Simulation summary

## ordered Al₀.₇₅Ga₀.₂₅N, isolated sheet
DFT-PBEsol results
remark: doubtful: the cell and its end members may not have kept one structure
energy of mixing from AlN and GaN as such sheets: 2.848 meV/atom